Calculated properties

r2SCAN shifted to the HSE06 gap run on rhombohedral Mg2GaVO6 in R3, rhombohedral finished: long-wavelength index of refraction = 2.15, optical dielectric constant = 4.62, real refractive index (589 nm) = 2.25, Δn(λ → ∞) = 0.122, birefringence at a wavelength of 589 nm = 0.143, Abbe coefficient = 16
r2SCAN+rVV10 run on triclinic C11H10AgF3N6O3S in P-1, triclinic finished: average Bader volume of Ag = 19.3 Å³, average Bader volume of C = 10.1 Å³, average Bader volume of O = 17.5 Å³, average Bader volume of N = 10.7 Å³, average Bader volume of H = 5.6 Å³, average Bader volume of S = 4.8 Å³